Simulation summary

crystal	symmetry	system	method	E_f [eV]
Er8Os5Cu3	P4/mmm	neutral Os vacancy, Os-rich	r2SCAN meta-GGA	0.30
SrCa2B12O21	Pmn2_1	V_Ca (q = 0), Ca-rich	r2SCAN meta-GGA	11.20
sulvanite-type copper tantalum sulfide	-	V_Cu (q = 0), Cu-rich	r2SCAN meta-GGA	1.08
LiTl5Ag4S10	Pc	neutral Ag vacancy, Ag-rich	r2SCAN+rVV10	1.09
six-layer hexagonal barium ruthenate	-	V_O (q = 0), O-rich	r2SCAN meta-GGA	3.42
Ca4Sc7HfZr4AsS23	P1	V_S (q = 0), S-rich	r2SCAN+rVV10	3.91
W2NiPt3	Cm	neutral Ni vacancy, Ni-rich	r2SCAN meta-GGA	1.76
calcite-type GaBO3	R-3c	neutral O vacancy, O-rich	r2SCAN meta-GGA	6.39
Li4Ca4Si2S5	P-3m1	V_S (q = 0), S-rich	r2SCAN meta-GGA	5.26
Sr2CrWO8	I-4	V_O (q = 0), O-rich	r2SCAN meta-GGA	3.31
Cu2GeO3	Cc	V_O (q = 0), O-rich	r2SCAN meta-GGA	1.69
Ca3Ga2As2S2	P6_3/mmc	V_S (q = 0), S-rich	r2SCAN meta-GGA	5.33
CeZr2N4	C2/m	V_N (q = 0), N-rich	r2SCAN meta-GGA	0.24
GdBiO3	R-3	V_O (q = 0), O-rich	r2SCAN meta-GGA	4.50
Ca2Mg9Rh4	I4/mmm	neutral Rh vacancy, Rh-rich	r2SCAN meta-GGA	0.44
TlAcW2O8	I-4	V_Tl (q = 0), Tl-rich	r2SCAN meta-GGA	2.61
Li2CaZr2N4	R-3m	V_N (q = 0), N-rich	r2SCAN meta-GGA	3.78
Rh2GaAl	Fm-3m	neutral Ga vacancy, Ga-rich	r2SCAN meta-GGA	1.14
Sc2CoGa	Fm-3m	V_Co (q = 0), Co-rich	r2SCAN meta-GGA	0.98
ScSiS3	C2/m	V_Sc (q = 0), Sc-rich	r2SCAN meta-GGA	7.49
Ti4WN5	I4/m	neutral N vacancy, N-rich	r2SCAN meta-GGA	1.58
Ti11Si5	I422	neutral Ti vacancy, Ti-rich	r2SCAN meta-GGA	0.08
Fe2NiAl3	P2/m	V_Fe (q = 0), Fe-rich	r2SCAN meta-GGA	0.66
Ti5O(AsO4)6	P-31c	neutral O vacancy, O-rich	HSE06 hybrid DFT	1.68